Calculated properties

Compound; Case; Functional; Remark; Result
5-layer WS2 with AbA BcB AbA BaB AbA stacking; stacking listed bottom to top, anions in uppercase; DFT-LDA; not checked against measurements; "E_v vs. top-surface vacuum level -5.256 eV; CBM vs. vacuum (top surface) -4.330 eV"
Bernal-stacked bilayer BN in the parallel Ab Bc configuration; compressive normal stress of 4 GPa across the layers, letters run bottom to top, capital letters denote anions; r2SCAN+rVV10; not checked against measurements; "VBM at K relative to the vacuum level above -5.922 eV; proportion of the valence-band-edge state localised in layer 1 from the bottom 100 %; proportion of the valence-band-edge state localised in layer 2 from the bottom 0.00 %; E_C(M) − E_vac,top -0.909 eV; layer 1 contribution to the CBM (layers counted from the bottom) 34 %; layer 2 contribution to the CBM (layers counted from the bottom) 66 %"